Calculated properties

r2SCAN run on 2H-MoS2, N–Ta defect pair (N_S–Ta_Mo), 2H polytype, at the measured lattice, charge 0, atom: Mo with 1 N at 2.00 Å and 5 S at 2.40 to 2.43 Å, 2.0 Å from the defect finished: net Bader charge on Mo in the ground state = 1.39 e, defect-induced change in the Bader charge on molybdenum = 0.13 e
r2SCAN run on single interstitial Mo atom in a-Sc2O3, charge state q = +4, arithmetic mean over cells (remark: a learned potential made the glass) finished: atoms-in-molecules charge of Mo at the migration TS = 2.17 e, total magnetization at the diffusion saddle point = 2 μ_B, nearest-neighbour distance of Mo at the migration saddle point = 1.85 Å, deformation energy of the glass at the diffusion transition state = 11.46 eV